[HSE06 hybrid DFT] cubic GaP, Mn interstitial, ground-state configuration along the migration path (remark: not checked against measurements): principal value of the isotropic elastic dipole tensor, P, for q = +2 and E_F = E_VBM (positive = expansive) = 9.5 eV